Calculated properties

Compound; Symmetry; System; Theory; Remark; Result
Hf4S2Se3Te3; P3m1; -; r2SCAN+D3(BJ); doubtful; electronic density of states near the Fermi level (within about 0.4 eV) 0.136 states/eV per atom
RhCo6Ni5; P3m1; -; DFT (r2SCAN); -; "electronic density of states near the Fermi level (within about 0.4 eV) 0.915 states/eV per atom; spin polarization around the Fermi energy -66.06 %; largest atomic spin magnetic moment 1.976 μ_B"
TaW3S2Se6; Pm; -; DFT (PBEsol); -; electronic density of states near the Fermi level (within about 0.4 eV) 0.256 states/eV per atom
RuCoPd2Si8; P2/m; -; DFT (PBE); -; electronic density of states near the Fermi level (within about 0.4 eV) 0.293 states/eV per atom
W3AlC2; P63/mmc; [11-20], [0001] shear strain component = +3.38%; DFT (PBEsol); -; "electronic density of states near the Fermi level (within about 0.4 eV) 0.644 states/eV per atom; strain energy 4.389 meV per atom; shear stress 3.239 GPa"
LuLa4Sc3Si4; C2/m; -; DFT (PBE); -; electronic density of states near the Fermi level (within about 0.4 eV) 1.060 states/eV per atom
Pt7Si4; P-6m2; -; WC; -; electronic density of states near the Fermi level (within about 0.4 eV) 0.397 states/eV per atom
Hf5N5O2; C2/m; -; DFT (PBE); -; electronic density of states near the Fermi level (within about 0.4 eV) 0.112 states/eV per atom
NbZr2TiO8; P-4m2; -; DFT (r2SCAN); doubtful; "electronic density of states near the Fermi level (within about 0.4 eV) 0.285 states/eV per atom; spin polarization around the Fermi energy 36.55 %"
ordered Ta0.75Nb0.25S2; Pmm2; under biaxial strain of -1% in the (010) plane; optB88-vdW; doubtful; electronic density of states near the Fermi level (within about 0.4 eV) 0.623 states/eV per atom
W3VS8; Imm2; [100] axis strained uniaxially by +1%; PBE+D3(BJ); -; "electronic density of states near the Fermi level (within about 0.4 eV) 0.237 states/eV per atom; strain energy 1.132 meV per atom; uniaxial stress (+ tensile, − compressive) 2.182 GPa"
body-centered tetragonal In; -; -; DFT (LDA); -; "electronic density of states near the Fermi level (within about 0.4 eV) 0.452 states/eV per atom; frequency of the highest optical mode at Γ in the computed cell 97.17 cm-1"
ordered Ta5Ge1.5Si1.5; Fmm2; [100] axis strained uniaxially by -1%; DFT (PBE); -; "electronic density of states near the Fermi level (within about 0.4 eV) 0.379 states/eV per atom; strain energy 1.585 meV per atom; uniaxial stress (+ tensile, − compressive) -2.937 GPa"
PbVO3; P4mm; no spin; DFT (PBE); -; electronic density of states near the Fermi level (within about 0.4 eV) 0.359 states/eV per atom
Chevrel-phase NaMo6Se8; -; -; MS2; -; electronic density of states near the Fermi level (within about 0.4 eV) 0.531 states/eV per atom
WTiMo2S8; Pm; -; rev-vdW-DF2; -; electronic density of states near the Fermi level (within about 0.4 eV) 0.419 states/eV per atom
ZrNbO4; Pmmn; -; DFT (LDA); doubtful; electronic density of states near the Fermi level (within about 0.4 eV) 0.514 states/eV per atom
WCo2Al; Fm-3m; (001)-layered antiferromagnetic order; DFT (PBE); -; "electronic density of states near the Fermi level (within about 0.4 eV) 0.840 states/eV per atom; largest atomic spin magnetic moment 0.815 μ_B; energy relative to the ferromagnetically initialized state 7.48 meV per Co atom"
IrCo2; P3m1; -; DFT (PBE); -; "electronic density of states near the Fermi level (within about 0.4 eV) 1.159 states/eV per atom; largest atomic spin magnetic moment 1.718 μ_B"
ordered Si1.5Ge0.5C; Cm; under biaxial strain of -2.4% in the (001) plane; DFT (r2SCAN); doubtful; electronic density of states near the Fermi level (within about 0.4 eV) 0.133 states/eV per atom
TiTa2V5C4; P3m1; -4.5% (0001) biaxial strain, out-of-plane dimension fixed; DFT (PBEsol); -; "electronic density of states near the Fermi level (within about 0.4 eV) 0.556 states/eV per atom; strain energy 95.53 meV per atom; average in-plane normal stress (+ tensile, − compressive) -32.38 GPa"
V2WMoTe8; P3m1; under biaxial strain of +0.5% in the (0001) plane; rev-vdW-DF2; -; "electronic density of states near the Fermi level (within about 0.4 eV) 0.351 states/eV per atom; spin polarization around the Fermi energy -17.83 %; largest atomic spin magnetic moment 0.868 μ_B; strain energy 0.502 meV per atom; average in-plane normal stress (+ tensile, − compressive) 0.649 GPa"
AlTaSe4; P-6m2; under 1.5 GPa; optB88-vdW; -; electronic density of states near the Fermi level (within about 0.4 eV) 0.730 states/eV per atom
La5Pb3; P63/mcm; under biaxial strain of -1.2% in the (0001) plane; DFT (r2SCAN); -; "electronic density of states near the Fermi level (within about 0.4 eV) 0.826 states/eV per atom; strain energy 3.476 meV per atom; average in-plane normal stress (+ tensile, − compressive) -1.309 GPa"
TaNbN2; P-6; +3% uniaxial strain along [0001], other dimensions held; DFT (r2SCAN); -; electronic density of states near the Fermi level (within about 0.4 eV) 0.120 states/eV per atom
TaMo3S5Te3; Pm; -3.6% (001) biaxial strain, out-of-plane dimension fixed; PBE+D3(BJ); -; "electronic density of states near the Fermi level (within about 0.4 eV) 0.278 states/eV per atom; strain energy 38.90 meV per atom; average in-plane normal stress (+ tensile, − compressive) -9.318 GPa"
CoNi4Si10; Immm; under biaxial strain of +2.4% in the (001) plane; DFT (PBEsol); -; "electronic density of states near the Fermi level (within about 0.4 eV) 0.245 states/eV per atom; average in-plane normal stress (+ tensile, − compressive) 6.232 GPa"
RuCo3Si8; C2/m; -; DFT (PBEsol); -; electronic density of states near the Fermi level (within about 0.4 eV) 0.426 states/eV per atom
Mo3Sb7; Im-3m; under 2 GPa; PW91; doubtful; electronic density of states near the Fermi level (within about 0.4 eV) 0.721 states/eV per atom
TaNb5N6; Cm; -; DFT (PBEsol); -; electronic density of states near the Fermi level (within about 0.4 eV) 0.209 states/eV per atom
NbW3Se5Te3; Cm; +3% (100) biaxial strain, out-of-plane dimension fixed; PBE+D3(BJ); doubtful; electronic density of states near the Fermi level (within about 0.4 eV) 0.286 states/eV per atom
RuNb3O8; Immm; in the HfNb3O8 lattice; DFT (PBEsol); -; electronic density of states near the Fermi level (within about 0.4 eV) 0.372 states/eV per atom